Simulation summary

At the RPBE level, P at the Σ3 (111)[1-10] symmetric tilt grain boundary in bcc W (1.44 solute atoms per nm²) (remark: the same calculation in r2SCAN missed its lab check) shows a segregation energy at the most stable site, relative to the most stable site in bulk W (negative = bound) of -2.51 eV.